Calculated properties

| formula | space group | system | method | remark | result |
|---|---|---|---|---|---|
| AgGeSiP3 | Cm | Fe substituting for Ge, 25% Fe | MS0 | - | electronic density of states near the Fermi level (within about 0.4 eV) 0.153 states/eV per atom; electron spin polarization in an energy window around EF 28.76 % |
| Sc3Zn4Si2 (scandium zinc silicide) | P31m, trigonal | Si-site In, 1 out of 6 | DFT (PBEsol) | - | electronic density of states near the Fermi level (within about 0.4 eV) 0.339 states/eV per atom |
| Ca-Hg compound Ca5Hg3 | Fmmm, orthorhombic | Hg-site In (9-fold site), 1 out of 12 | AM05 | - | electronic density of states near the Fermi level (within about 0.4 eV) 0.870 states/eV per atom |
| Ca3Au8Si3 (calcium gold silicide) | P-1, triclinic | neutral missing Si atom (5-fold site), 28 atoms per supercell | vdW-DF-C09 | - | electronic density of states near the Fermi level (within about 0.4 eV) 0.341 states/eV per atom |
| Bi3PSn2Zn2 | C2, monoclinic | - | vdW-DF3-opt1 | - | electronic density of states near the Fermi level (within about 0.4 eV) 0.124 states/eV per atom |
| Sr-Ag-In compound SrAgIn2 | Cmcm, orthorhombic | neutral In-on-Ag antisite, 32 atoms per supercell | HSE03 | - | electronic density of states near the Fermi level (within about 0.4 eV) 0.327 states/eV per atom |
| Fe-Co-Pd-Ni compound Fe7Co5PdNi | P4mm, tetragonal | - | DFT (PBEsol) | - | electronic density of states near the Fermi level (within about 0.4 eV) 0.921 states/eV per atom; electron spin polarization in an energy window around EF -62.73 %; polycrystalline shear modulus in the Voigt-Reuss-Hill approximation 70.06 GPa; isotropic Young's modulus in the Voigt–Reuss–Hill (VRH) scheme 189.2 GPa; elastic stiffness c11 281.2 GPa; elastic stiffness c12 144.5 GPa |
| Hf3PtS4Te4 | P2/m, monoclinic | - | DFT-LDA | - | electronic density of states near the Fermi level (within about 0.4 eV) 0.297 states/eV per atom |
| Mo3Al8 | C2/m | Li substituting for Al (site 4 of 4), 1 in 24 | hybrid DFT (HSE06) | - | electronic density of states near the Fermi level (within about 0.4 eV) 0.188 states/eV per atom |
| La6PtSe5 (lanthanum platinum selenide) | C2/m, monoclinic | neutral interstitial O atom, 36 atoms per supercell | hybrid DFT (HSE06) | - | electronic density of states near the Fermi level (within about 0.4 eV) 0.439 states/eV per atom |
| C15 Mg2Th | - | neutral Mg-on-Th antisite, 24 atoms per supercell | DFT (r2SCAN) | - | electronic density of states near the Fermi level (within about 0.4 eV) 0.881 states/eV per atom |
| ZrNbFe2P2 | Pmn21 | - | mBEEF | - | electronic density of states near the Fermi level (within about 0.4 eV) 0.573 states/eV per atom; enthalpy of mixing ΔH_mix from the Pnma end members ZrFeP and NbFeP 8.423 meV/atom |
| VTa3NbC5 (vanadium tantalum niobium carbide) | R3m, rhombohedral | Ta-site Mo (site 3 of 3), Mo doping level: 16.7% | DFT (r2SCAN) | - | electronic density of states near the Fermi level (within about 0.4 eV) 0.396 states/eV per atom |
| Ti-Sn compound Ti2Sn | P63/mmc, hexagonal | - | rMS-RPBEl | doubtful: the average over energy may be far from the value at the Fermi level itself, and can even change the other way | electronic density of states near the Fermi level (within about 0.4 eV) 0.844 states/eV per atom |
| Pt-Ni-Cu-Al compound Pt3NiCuAl7 | Amm2, orthorhombic | neutral missing Al atom (site 3 of 5), 24 atoms per supercell | HSEsol | - | electronic density of states near the Fermi level (within about 0.4 eV) 0.362 states/eV per atom |
| Mn-Fe compound MnFe | P-3m1, trigonal | - | MGGAC | - | electronic density of states near the Fermi level (within about 0.4 eV) 1.027 states/eV per atom |
| La2Ag2O5 (lanthanum silver oxide) | C2/m, monoclinic | Ag-site Hg, 1 out of 8 | DFT (PBEsol) | - | electronic density of states near the Fermi level (within about 0.4 eV) 0.190 states/eV per atom |
| V-Mo compound V2Mo3 | R-3m, rhombohedral | - | DFT (PBEsol) | - | electronic density of states near the Fermi level (within about 0.4 eV) 0.642 states/eV per atom |
| Pt2Ge | P31m | Ni substituting for Pt (11-fold site), 1 in 18 | BLYP | - | electronic density of states near the Fermi level (within about 0.4 eV) 0.243 states/eV per atom |
| Ge3Si3Ti10 | Amm2, orthorhombic | Si-site Ga (site 2 of 2), 1 out of 6 | r2SCAN+SOC | - | electronic density of states near the Fermi level (within about 0.4 eV) 0.648 states/eV per atom |
| CMoN2Ta2 | Pm, monoclinic | - | DFT (r2SCAN) | - | electronic density of states near the Fermi level (within about 0.4 eV) 0.184 states/eV per atom |
| GeS5Sc5 | C2/m, monoclinic | S-site Cl (site 2 of 3), 1 out of 20 | HSE12s | - | electronic density of states near the Fermi level (within about 0.4 eV) 0.209 states/eV per atom |
| IrGe4 (iridium germanide) | P3121, trigonal | Ir-site Sc, 1 out of 6 | hybrid DFT (HSE06) | - | electronic density of states near the Fermi level (within about 0.4 eV) 0.250 states/eV per atom |
| ScTiPd2 | P4/mmm | neutral Sc vacancy, 32-atom cell | hybrid DFT (HSE06) | - | electronic density of states near the Fermi level (within about 0.4 eV) 0.633 states/eV per atom |